Computed values

## Pd2Au2Ag3 (C2/m), (110) surface, 3.7 Å film
r2SCAN results
remark: doubtful
density of states within about 0.2 eV of the Fermi level: 0.500 states/eV per atom

## CaCo2GeSi (I4mm, no. 107), neutral germanium monovacancy (V_Ge), pure-element reservoirs, 25-atom supercell
PBEsol results
formation energy: 3.47 eV

## MgSc2Zn (P4/mmm, no. 123)
r2SCAN results
density of states within about 0.4 eV of the Fermi level: 0.848 states/eV per atom

## TiNb4WC4 (P-1), neutral Nb vacancy (site 2 of 2), 30-atom cell
PBEsol results
density of states within about 0.4 eV of the Fermi level: 0.405 states/eV per atom

## fct CoPt, manganese atom occupying a platinum lattice site (Mn_Pt), 12.5% Mn-doped
r2SCAN results
lattice constant a: 2.664 Å
lattice constant c: 3.745 Å
mean distance from the doped site to its 12 nearest neighbours: 2.643 Å
change in volume per atom: -0.351 %

## F8Sn2Zr (C2/m, no. 12), two-dimensional (2D) nanosheet, 1-layer-thick film
r²SCAN+rVV10 results
remark: doubtful: it includes the strain energy of another functional's geometry
formation energy: -3.11 eV per atom

## Sc3Se (Pnma, no. 62)
LDA results
density of states within about 0.4 eV of the Fermi level: 1.128 states/eV per atom

## tripotassium orthovanadate (I-42m, no. 121), (100) surface plane, 5.6 Å slab
HISS results
calculated smallest direct gap: 4.542 eV

## CoCu2Al4, (100) film, about 12 Å thick (on the ordered crystal's own axes), with In for the outermost Al
HSE06 results
calculated band gap: 0.00 eV

## Sc3Pd2Cu (P4/mmm), (110) surface, 6.9 Å film
r²SCAN+D3(BJ) results
density of states within about 0.2 eV of the Fermi level: 0.756 states/eV per atom

## FeO4SnZn (Imma, no. 74), neutral hydrogen interstitial (H_i), 28-atom host supercell
PBEsol+DMFT results
largest lasting moment of a d shell in the paramagnet: 3.865 μB
largest instantaneous moment of a d shell: 3.886 μB

## InO4Pd2 (I4_1/a, no. 88), neutral indium monovacancy (V_In), pure-element reservoirs, 28-atom supercell
r2SCAN results
formation energy: 8.07 eV

## Pb3S2Te (P-1, no. 2)
HSE06 results
calculated widest gap near the Fermi level: 1.013 eV
calculated gap between filled and empty levels: 1.013 eV

## MnS3Se3Ti2 (Cm, no. 8)
HSE06 results
remark: doubtful: it includes the strain energy of another functional's geometry
formation energy: -1.09 eV per atom

## Nb8Co (I4/mmm), (100) surface, 14.4 Å film
HISS results
remark: doubtful: it includes the strain energy of another functional's geometry
surface energy: 1.86 J/m²

## V2MoSi (P42/mmc)
vdW-DF3-opt2 results
density of states within about 0.4 eV of the Fermi level: 0.825 states/eV per atom